Compound & Symmetry & Case & Method & Remark & Ionization energy [eV] & expt. \\
\hline
Pb4Cd2Se5Te & P-3m1 & (10-10) surface, 3.7 Å film & optB88-vdW & - & 5.08 & - \\
orthorhombic Cd4ZnSTe4 & Imm2 & (100) facet, 6.7 Å slab & r2SCAN & doubtful: the cells may differ in a second way, such as a distortion that only some of them made, so their differences needn't come from the stated change & 5.37 & - \\
MgZnSi2O6 & C2/c & (001) surface, 7.4 Å film & PBEsol & - & 6.31 & - \\
tetragonal Ba2SrFeO6 & I4/m & (100) facet, 5.9 Å slab & PBEsol & - & 3.96 & - \\
monoclinic Bi3SbTe6 & P2_1/m & (010) facet, 8.6 Å slab & r2SCAN & - & 5.16 & - \\
Sn2Se3 & Pnma & (001) surface, 7.1 Å film & r2SCAN & - & 5.69 & - \\
monoclinic NaRuBi2O6 & P2_1/c & (001) facet, 16.0 Å slab & r2SCAN & not the ground state & 4.50 & - \\
Ga4TeS3 & Cm & sheet, 2 layers & r2SCAN+D3(BJ) & doubtful & 5.04 & - \\
trigonal InAlPSb & P3m1 & (11-20) facet, 4.2 Å slab & HSE06 & - & 5.78 & - \\
rhombohedral Ga2SeS & R3m & atomically thin sheet, 1L & LDA & doubtful & 6.15 & - \\
Ba2HgSbBi & Cmc21 & (100) surface, 9.8 Å film & LDA & - & 3.90 & - \\
tetragonal CdS & P4_2/mnm & (101) facet, 10.7 Å slab & HISS & - & 6.93 & CdS (P63mc): ionisation energy 7.21 eV \\
Al2GeO5 & Cmcm & (001) surface, 9.4 Å film & HSE06 & - & 9.48 & - \\
rhombohedral LiYPo2 & R-3m & (11-20) facet, 13.1 Å slab & HSE12 & - & 5.16 & - \\
tetragonal GaAl4As3Sb2 & I-4m2 & (100) facet, 6.2 Å slab & r2SCAN & - & 5.15 & - \\
orthorhombic MgCd2Te3 & Cmc2_1 & (110) facet, 4.5 Å slab & PBEsol & - & 5.76 & - \\